DFT results

We ran DD-RSH-CAM on substitutional Rh on the Cd site (Rh_Cd) in wurtzite CdS in P6₃mc, no. 186 and found that its r_min(Rh–S), charge state q = +2 is 2.24 Å, its displacement of Rh from the lattice site in charge state +2 is 0.09 Å, its r_min(Rh–S), charge state q = +1 is 2.31 Å, its displacement of Rh from the lattice site in charge state +1 is 0.03 Å, its r_min(Rh–S), charge state q = 0 is 2.44 Å and its displacement of Rh from the lattice site in charge state 0 is 0.01 Å.